Simulation summary

1. NaBO₂ [P6₃/m, #176]: HSE06 calculated bandgap energy 5.68 eV